Calculated properties

Within MACE-MPA-0 (machine-learned potential), ordered Hf0.25Zr0.75TaN (I4mm) is found to have a formation energy of -1.17 eV/atom.

Within DFT-PBEsol, LuBiO2S (P3m1) is found to have a formation energy of -2.10 eV/atom.

Li2CdSnS3Se (Cm) was studied in DFT-PBEsol, where its formation energy equals -0.84 eV/atom.

Sr2PtPd (Fm-3m) was studied in OFR2, where its formation energy equals -0.60 eV/atom.